DFT results

## triclinic C11H19ClNNbOSi (P-1, triclinic)
r2SCAN + spin-orbit coupling results
SOC-induced valence-band spin splitting: 0.00 meV
α (VB spin splitting): 0.00 eV Å
spin-splitting energy ΔE (CB): 0.00 meV
conduction-band spin-splitting coefficient α: 0.00 eV Å

## monoclinic ordered Ba3Sb0.5P1.5 (P21/m, monoclinic)
r2SCAN + spin-orbit coupling results
SOC-induced valence-band spin splitting: 0.00 meV
α (VB spin splitting): 0.00 eV Å
spin-splitting energy ΔE (CB): 0.00 meV
conduction-band spin-splitting coefficient α: 0.00 eV Å